DFT results

NdRhAs in I41md, #109; r2SCAN meta-GGA; energy of formation: -1.24 eV per atom
Sr2Cu(SeO3)2Cl2 in P21/c, #14; r2SCAN meta-GGA; volume: 16.3 Å³ per atom
Fe4As3P2S3 in P1, #1; r2SCAN meta-GGA; bulk modulus: 140 GPa
TaZn3 in Pm-3m, #221; r2SCAN meta-GGA; energy of formation: -0.11 eV per atom
FeSc2AlO6 in P-6m2, #187; r2SCAN+U; gain of the lowest order found, collinear or not, over the try's own: 16.5 meV per magnetic atom; gain of a non-collinear order with the crystal held: 21.2 meV per magnetic atom; angle between the nearest spins that lie on no one line: 120 °; gain of a non-collinear order over the lowest collinear one: 16.5 meV per magnetic atom; gain of a non-coplanar order over the lowest flat or collinear one: 0.0 meV per magnetic atom; lead of the lowest order, collinear or not, over parallel spins: 256 meV per magnetic atom
K2TeI4 in P4/mmm, #123; HSE06 hybrid DFT; computed band gap: 1.62 eV
Ca3EuN2H2 in Pm, #6; r2SCAN meta-GGA; computed least direct gap: 0.21 eV
NaVCl3 in Pnnm, #58; DFT (PBE); energy of formation: -1.40 eV per atom